DFT results

[ωB97X-D3(BJ)] gaseous SnS⁺, doublet, cation of: tin monosulfide: Sn-S distance = 2.340 Å
[r2SCAN meta-GGA] amorphous InGaZnO4 (cooled at 3 K/ps), O atom (bonded to 1 In, 2 Ga and 1 Zn; 2.57 Å from the defect) at an O vacancy holding one H (charge +1; as H on metal; the missing O was bonded to 3 In and 1 Zn; nearest metals In at 2.1 Å, In at 2.1 Å, In at 2.5 Å, Zn at 2.7 Å and Ga at 3.1 Å) (remark: not checked against measurements; a learned potential made the glass; without the cell's charged background, about 0.2 eV higher per unit of positive charge; with the core hole its sign may differ): initial-state O 1s binding-energy shift (relative to its element's mean in the defect-free film) = 0.41 eV, initial-state O 1s binding-energy shift (relative to the same atom without the defect) = 0.36 eV
[scalar-relativistic r2SCAN] an isolated pair of neutral Rh and Re atoms, lowest electronic state found: energy of the next electron configuration found above the lowest (1 Å apart) = 0.26 eV, energy of the next electron configuration found above the lowest (1.1 Å apart) = 0.08 eV, energy of the next electron configuration found above the lowest (1.2 Å apart) = 0.25 eV, energy of the next electron configuration found above the lowest (1.3 Å apart) = 0.65 eV, energy of the next electron configuration found above the lowest (1.4 Å apart) = 0.17 eV, energy of the next electron configuration found above the lowest (1.5 Å apart) = 0.17 eV
[PBE0-D3(BJ)//ωB97X-D3(BJ)] dissociative electron attachment to gas-phase Ga(OH) giving Ga⁻ + OH (remark: not checked against measurements; an atom's spin-orbit lowering may be too small): thermochemical threshold energy at 0 K = 4.21 eV
[r2SCAN+rVV10] free-standing (010) slab of polar orthorhombic (Pca21) Hf0.5Zr0.5O2 with 6 cation layers, P along c, Hf and Zr ordered on alternate planes, F substituted for 2 O per 27 Å² on each face, 2 F per O removed (remark: the same calculation in HSE06 missed its lab check; it may have no barrier to the lower form; only metastable; the k-mesh can miss a band edge): ionisation energy (from the bulk band edge, mean of both faces) = 7.76 eV
[PBE0-D3(BJ)] gas-phase reaction Zr(iPr)(OMe)3 → ZrH(OMe)3 + propene (remark: not checked against measurements): activation enthalpy at 298 K (one step) = 132.6 kJ/mol, activation entropy at 298 K and 1 bar (one step) = -18 J/(mol K)
[RPBE//rev-vdW-DF2] an adlayer of atomic C on Si-terminated MnP-type RhSi(011) (axes b < a < c), 1.58 nm² cell (remark: not checked against measurements; the surface itself rearranges; lies above a mixture of thinner and denser layers in rev-vdW-DF2): mean formation energy per adsorbate (5.1 per nm², against CH4(g) and H2(g)) = 3.26 eV, mean formation energy per adsorbate (7.6 per nm², against CH4(g) and H2(g)) = 3.28 eV
[transition-state theory on ωB97M-V//r2SCAN+rVV10] a-Al2O3 with an OH site density of 7.2 sites/nm², MoO2Cl2 adsorbed on a full inhibitor layer of CF3COOH (bound by CF3COOH + OH* → C2O2F3* + H2O; 3.6 per nm²), 1.11 nm² surface unit cell, gas-phase pressure of 10 Pa (remark: not checked against measurements; one patch of a glass that a learned potential made; the slab has a lower form; with estimated vibrations): log10 of the equilibrium fractional coverage by the intact molecule, ignoring reactions (400 °C) = -7.9